Calculated properties

We ran DFT (r2SCAN) on GdFeB₄ (Pbam, #55) and found that its average Bader volume of Gd is 14.0 Å³, its average Bader volume of Fe is 9.9 Å³ and its average Bader volume of B is 8.7 Å³.
When Cs₂TcCl₅F (I4mm, #107) is calculated with r²SCAN+rVV10, the average Bader volume of Cs is 35.9 Å³, the average Bader volume of Tc is 11.9 Å³, the average Bader volume of Cl is 29.8 Å³ and the average Bader volume of F is 18.3 Å³.
We ran r²SCAN+rVV10 on ordered Cs₀.₅Na₀.₅TlBr₄ (I-4, #82) and found that its average Bader volume of Cs is 36.0 Å³, its average Bader volume of Na is 11.3 Å³, its average Bader volume of Tl is 22.8 Å³ and its average Bader volume of Br is 40.8 Å³.
We ran r²SCAN+U on Fr₃UCl₆ (P2₁/c, #14) and found that its average Bader volume of Fr is 45.5 Å³, its average Bader volume of U is 21.8 Å³ and its average Bader volume of Cl is 38.3 Å³.
When Li₂TlMnCl₈ (P-1, #2) is calculated with r²SCAN+U, the average Bader volume of Li is 3.9 Å³, the average Bader volume of Tl is 18.0 Å³, the average Bader volume of Mn is 9.8 Å³ and the average Bader volume of Cl is 30.8 Å³.
We ran DFT (r2SCAN) on Sr₂SiO₃Cl₂ (I4/m, #87) and found that its average Bader volume of Sr is 17.6 Å³, its average Bader volume of Si is 2.8 Å³, its average Bader volume of O is 16.0 Å³ and its average Bader volume of Cl is 31.4 Å³.
We ran DFT (r2SCAN) on U3Ni4Si4 (Immm) and found that its average Bader volume of U is 20.3 Å³, its average Bader volume of Ni is 14.5 Å³ and its average Bader volume of Si is 15.9 Å³.
We ran r²SCAN+U on Na₃NiSiO₄(CO₃) (P2₁/m, #11) and found that its average Bader volume of Na is 8.3 Å³, its average Bader volume of Ni is 8.4 Å³, its average Bader volume of Si is 2.8 Å³, its average Bader volume of C is 3.4 Å³ and its average Bader volume of O is 15.2 Å³.
We ran r²SCAN+rVV10 on Rb₃Ac₂BiSe₆ (C2/m, #12) and found that its average Bader volume of Rb is 29.3 Å³, its average Bader volume of Bi is 24.8 Å³, its average Bader volume of Ac is 26.1 Å³ and its average Bader volume of Se is 41.4 Å³.
We ran DFT (r2SCAN) on Rb₄CdF₆ (R-3c, #167) and found that its average Bader volume of Rb is 25.7 Å³, its average Bader volume of Cd is 13.7 Å³ and its average Bader volume of F is 16.7 Å³.
When Sr₂Cu₅Si₃ (Ibam, #72) is calculated with DFT (r2SCAN), the average Bader volume of Sr is 17.2 Å³, the average Bader volume of Cu is 16.1 Å³ and the average Bader volume of Si is 19.3 Å³.
We ran DFT (r2SCAN) on La2Pd4AuAl3 (P-4m2) and found that its average Bader volume of La is 21.9 Å³, its average Bader volume of Pd is 25.3 Å³, its average Bader volume of Au is 23.8 Å³ and its average Bader volume of Al is 10.3 Å³.
When CaY₅ (Cm, #8) is calculated with DFT (r2SCAN), the average Bader volume of Ca is 18.7 Å³ and the average Bader volume of Y is 37.2 Å³.
When Mg8CuAu2 (C2/m) is calculated with DFT (r2SCAN), the average Bader volume of Mg is 7.8 Å³, the average Bader volume of Cu is 47.4 Å³ and the average Bader volume of Au is 50.7 Å³.
When K2PbP4O12 (I-4) is calculated with DFT (r2SCAN), the average Bader volume of K is 19.7 Å³, the average Bader volume of Pb is 20.3 Å³, the average Bader volume of P is 2.9 Å³ and the average Bader volume of O is 16.5 Å³.
When GaSbTe₃ (P2₁/m, #11) is calculated with r²SCAN+rVV10, the average Bader volume of Ga is 18.4 Å³, the average Bader volume of Sb is 26.1 Å³ and the average Bader volume of Te is 40.6 Å³.